Computed values

According to r2SCAN, Ho$_3$GaS$_6$ (Cmc2$_1$) has an energy spacing of the two uppermost valence bands of 0.05 eV.
At the r2SCAN level, AgSn2(PO4)3 (R-3) shows an energy spacing of the two uppermost valence bands of 0.00 eV.
According to r2SCAN, KBiTeO6 (P312) has an energy spacing of the two uppermost valence bands of 0.01 eV.
At the r2SCAN+rVV10 level, C11H8ClN5O7 (P-1) shows an energy spacing of the two uppermost valence bands of 0.11 eV.
At the r2SCAN level, SrPdF$_6$ (R$\bar{3}$) shows an energy spacing of the two uppermost valence bands of 0.13 eV.
At the r2SCAN level, In(SeO$_3$)(OH) (P$\bar{1}$) shows an energy spacing of the two uppermost valence bands of 0.06 eV.
According to r2SCAN, lanthanum aluminium oxide (I4/mcm) has an energy spacing of the two uppermost valence bands of 0.01 eV.
At the r2SCAN level, Na$_2$Ni$_3$Se$_4$ (Fmmm) shows an energy spacing of the two uppermost valence bands of 0.55 eV.
According to r2SCAN, Sm$_2$GaSbO$_7$ (Imma) has an energy spacing of the two uppermost valence bands of 0.08 eV.
At the r2SCAN+rVV10 level, C6H12MgO14P2 (P-1) shows an energy spacing of the two uppermost valence bands of 0.05 eV.
According to r2SCAN, Na$_2$ZnSi$_3$O$_8$ (P2$_1$) has an energy spacing of the two uppermost valence bands of 0.04 eV.
At the r2SCAN+rVV10 level, BaBiSe$_3$ (C2/m) shows an energy spacing of the two uppermost valence bands of 0.26 eV.